DFT results

Within r²SCAN+rVV10, a slab model of the orthorhombic Pca21 ZrO₂ (011) surface (free-standing, 8 cation layers) (polar axis c, with 3 HCl taken up on each face per 38 Å² cell) (remark: not checked against measurements; it may have no barrier to the lower form; only metastable) is found to have a d_avg(H₂O–cation) for 1-coordinate H₂O at the negative polar surface of 2.25 angstrom and a ⟨q_Bader⟩ for H₂O coordinated by 1 cation on the negative polar face of 0.03 e.